BaHg (Pm-3m) by linear response in PBEsol, with spin-orbit coupling → electron-phonon coupling λ, with spin-orbit coupling 0.44
LiPdTl2 (No. 225) by linear response in PBEsol, with spin-orbit coupling → electron-phonon coupling λ, with spin-orbit coupling 0.62